Calculated properties

Compound  Symmetry  Case  Functional  Work function Φ [eV]
SnGe3  Imm2  (010) surface, 6.8 Å film, hydrogen-capped  DFT-PBEsol  4.38
EuCdPb  P63mc, no. 186  (11-20) slab, film thickness 10.0 Å  hybrid DFT (HSE06)  3.50
SnTe2  P-3m1, no. 164  (0001) slab, film thickness 17.1 Å  DFT-PBEsol  4.95
Nb4Pt  C2/m  (110) surface, 13.0 Å film  TASK  3.68